Computed values

| compound | space group | system | functional | remark | result |
|---|---|---|---|---|---|
| clean W(110) surface | - | tricarbonyl(trimethylenemethane)ruthenium adsorbed, 1.13 nm² cell | RPBE//r2SCAN+rVV10 | not checked against measurements; the adsorbed molecule has a nearly broken bond | molecular adsorption energy (negative if bound) -2.80 eV |
| InGaZnO₄ | P2/m | Mg–Si complex (Mg(Zn)–Si(Ga)), Ga and Zn ordered in rows, charge +1, atom: O with 1 Si at 1.63 Å, 1 Mg at 2.01 Å and 1 Zn at 2.05 Å, 1.6 Å from the defect | r2SCAN ΔSCF | such values missed their lab check | core-level O 1s binding-energy shift (relative to the same site in the perfect crystal) 0.90 eV; core-level O 1s binding-energy shift (relative to the mean over O's sites in the perfect crystal) 0.97 eV; initial-state part of the O 1s shift (relative to the same site in the perfect crystal) 0.29 eV; final-state (screening) part of the O 1s shift (relative to the same site in the perfect crystal) 0.61 eV |